DFT-r2SCAN gives Ca<sub>3</sub>PdCu (space group P2<sub>1</sub>/m) a formation energy from the elements of -0.4 eV per atom. DFT-HSE06 predicts that Ni<sub>5</sub>Co<sub>3</sub>Cu<sub>3</sub> (space group Cm) (remark: doubtful: it includes the strain energy of another functional's geometry) has a formation energy from the elements of 0.0 eV per atom. DFT-r2SCAN predicts that Ru<sub>4</sub>CuAl<sub>5</sub> (space group P4/mmm) has a formation energy from the elements of -0.7 eV per atom. r2SCAN+D3(BJ) predicts that Te<sub>6</sub>As<sub>7</sub>P (space group Pm) (remark: doubtful: it includes the strain energy of another functional's geometry) has a formation energy from the elements of 0.1 eV per atom. AM05 gives ordered Sn<sub>0.5</sub>GeSi<sub>0.5</sub>Pb (space group Cm) (remark: doubtful: it includes the strain energy of another functional's geometry) a formation energy from the elements of 0.2 eV per atom. DFT-HSE06 gives stannite Zn<sub>2</sub>CuGaSe<sub>4</sub> (space group I-42m) a formation energy from the elements of -0.8 eV per atom. MS1 predicts that Y<sub>2</sub>CF<sub>2</sub> (space group P-3m1) (remark: doubtful: it includes the strain energy of another functional's geometry) has a formation energy from the elements of -2.5 eV per atom. rVV10 predicts that Pb2Sn2S3Te (space group Amm2) has a formation energy from the elements of -0.5 eV per atom.